DFT results

BaSrLaBiO₆ in Cm by B1WC => calculated Eg^dir 3.703 eV, median photon energy hν for optical transitions 9.156 eV
C₆H₆N₄O₂ in P1̄, external pressure of 4 GPa by DD-r²SCANH => calculated energy gap 5.28 eV
Y₄C₃ in I4̄3d, external pressure of 4.5 GPa by mTASK => calculated Eg^dir 1.007 eV
Fe₂Si in P3̄m1, uniaxially strained by -1.6% along [0001] by LDA+SOC => density of states within about 0.2 eV of the Fermi energy 0.681 states/eV per atom, largest local magnetic moment (spin contribution) 2.371 μ_B, magnitude of the largest atomic orbital magnetic moment 0.048 μ_B
Pd₃Co₅ in Pmm2 by MACE-MPA-0 (machine-learned potential) => E_form 0.07 eV atom⁻¹
Pd in Im-3m by PBEsol => density of states within about 0.2 eV of the Fermi energy 1.245 states/eV per atom, avg. Fermi velocity vF 4.904 10⁵ m/s
Cs₂MoBr₅I in I4mm, -0.75% (001) biaxial strain by MACE-MPA-0 (machine-learned potential) => volume per atom 38.7 Å^3/atom
CdZn₅O₆ in P3m1 by r²SCAN => calculated energy gap 0.57 eV
Ag₂Al₃ in I4/mmm by SCAN+rVV10 => density of states within about 0.2 eV of the Fermi energy 0.221 states/eV per atom
NaBa₃Ta₂O₉ in P3̄m1, shear strain of +5.4% between the [11̄00] and [112̄0] directions by HSE06 => density of states within about 0.4 eV of the Fermi energy 0.489 states/eV per atom, E_strain 7.186 meV atom⁻¹, stress in shear 3.005 GPa
Mg₄Pd₃Zn in R3̄m by optPBE-vdW => volume per atom 16.6 Å^3/atom
HfTaNb₂S₈ in C2/m, biaxially strained by +3% in the (100) plane, cell otherwise fixed by r²SCAN+D3(BJ) => calculated energy gap 0.00 eV
Ca₆TaSO₇ in F4̄3m by CHGNet 0.3.0 (machine-learned potential) => min. optical phonon freq. at Γ (imag. as negative) -57.99 cm⁻¹
SbBSe in R3̄m by r²SCAN+rVV10 => cell length a 3.478 Å, cell length c 32.74 Å, ρ 6.145 g/cm^3, avg. NN distance rNN 2.472 Å, min. Se–1NN distance 2.702 Å, distance from selenium to the furthest atom in its first coordination sphere 2.702 Å
MnFe₂In in P4/mmm by PET-OMat-S (machine-learned potential) => stiffness matrix element C44 73.53 GPa, Hill-averaged Poisson ratio 0.308
TiTaFeCo in F4̄3m by EAM (force field) => volume per atom 13.9 Å^3/atom
RuInS₄ in P2₁/c by MACE-MPA-0 (machine-learned potential) => bulk modulus K 99 GPa
Lu₃PdNi₂ in P4/mmm, +1% (100) biaxial strain by r²SCAN => volume per atom 18.5 Å^3/atom
Ge₂Bi₂Se₅, free-standing 2D crystal by PBEsol => ionization potential (IP) 5.45 eV
Cr₄CoGaS₈ in F4̄3m by MACE-MPA-0 (machine-learned potential) => min. optical phonon freq. at Γ (imag. as negative) 107.3 cm⁻¹
LaB₄C₄ in P6̄m2, -1.2% (0001) biaxial strain by PBEsol => calculated energy gap 0.00 eV
ZrRuFeSn in F4̄3m by SevenNet-l3i5 (machine-learned potential) => volume per atom 16.5 Å^3/atom
Mg3Pd4Al2 in P-3m1 by revTPSS => density of states within about 0.2 eV of the Fermi energy 0.360 states/eV per atom
RbMg₄Sb₃ in P4/mmm, uniaxially strained by +1% along [001] by mTASK => calculated Eg^dir 2.289 eV